Simulation summary

Formula & Symmetry & Method & Result \\
\hline
rhombohedral Ba$_{6}$Ru$_{2}$ON$_{6}$ & R-3, No. 148 & r2SCAN & Ru quadrupolar coupling constant C$_{Q}$ (absolute value) 54.7 MHz; highest Ru NQR frequency 16.4 MHz; V$_{zz}$(O) 0.07 ×10²¹ V/m²; asymmetry parameter η of the O EFG tensor 0.00; O quadrupolar coupling constant C$_{Q}$ (absolute value) 0.041 MHz; highest O NQR frequency 0.012 MHz \\
CaNiCN & P4/nmm & r2SCAN & Ni quadrupolar coupling constant C$_{Q}$ (absolute value) 6.26 MHz; highest Ni NQR frequency 3.13 MHz; V$_{zz}$(C) -2.52 ×10²¹ V/m²; asymmetry parameter η of the C EFG tensor 0.00; V$_{zz}$(N) 0.60 ×10²¹ V/m²; asymmetry parameter η of the N EFG tensor 0.00 \\
C11H13CrNO5S & P-1 & r2SCAN+rVV10 & Cr quadrupolar coupling constant C$_{Q}$ (absolute value) 22.8 MHz; highest Cr NQR frequency 11.7 MHz; V$_{zz}$(S) -20.3 ×10²¹ V/m²; asymmetry parameter η of the S EFG tensor 0.76; S quadrupolar coupling constant C$_{Q}$ (absolute value) 34.1 MHz; highest S NQR frequency 18.6 MHz \\
TiRb$_2$I$_4$F$_2$ & C2/m & r2SCAN+rVV10 & Ti quadrupolar coupling constant C$_{Q}$ (absolute value) 77.6 MHz; highest Ti NQR frequency 16.6 MHz; V$_{zz}$(I) 30.8 ×10²¹ V/m²; asymmetry parameter η of the I EFG tensor 0.20; I quadrupolar coupling constant C$_{Q}$ (absolute value) 513 MHz; highest I NQR frequency 153 MHz \\
tetragonal Ca$_{2}$MgRh$_{4}$P$_{3}$ & P-4m2, No. 115 & r2SCAN & Mg quadrupolar coupling constant C$_{Q}$ (absolute value) 1.01 MHz; highest Mg NQR frequency 0.304 MHz \\
Ru$_3$NdB$_2$ & P6/mmm & r2SCAN & B quadrupolar coupling constant C$_{Q}$ (absolute value) 0.135 MHz; highest B NQR frequency 0.067 MHz \\
trigonal SrZrPd$_{2}$Sb$_{2}$ & P-3m1, No. 164 & r2SCAN & Zr quadrupolar coupling constant C$_{Q}$ (absolute value) 23.9 MHz; highest Zr NQR frequency 7.17 MHz; V$_{zz}$(Pd) 2.49 ×10²¹ V/m²; asymmetry parameter η of the Pd EFG tensor 0.00; Pd quadrupolar coupling constant C$_{Q}$ (absolute value) 39.8 MHz; highest Pd NQR frequency 11.9 MHz \\
orthorhombic TaOSCl$_{7}$ & Pnma, No. 62 & r2SCAN+rVV10 & O quadrupolar coupling constant C$_{Q}$ (absolute value) 8.15 MHz; highest O NQR frequency 2.45 MHz; V$_{zz}$(S) -18.5 ×10²¹ V/m²; asymmetry parameter η of the S EFG tensor 0.01; S quadrupolar coupling constant C$_{Q}$ (absolute value) 31.0 MHz; highest S NQR frequency 15.5 MHz \\